First-principles data

At the r2SCAN level, Nb-site Na in M-fergusonite lutetium niobate (1 in 4) shows a substitution energy of 12.38 eV.

At the r2SCAN+rVV10 level, W substituting for V in V3Co [Pm-3n] (1 in 24) shows a substitution energy of 0.52 eV.

At the r2SCAN+rVV10+SOC level, Si-site W (next to 6 Co and 3 Ti) in TiCoSi [#157] (1 in 9) shows a substitution energy of 3.37 eV.

According to vdW-DF2, Y-site Zr in YPtCuGa₂ [#129] (1 in 6) (remark: doubtful: it includes the strain energy of another functional's geometry) has a substitution energy of 1.43 eV.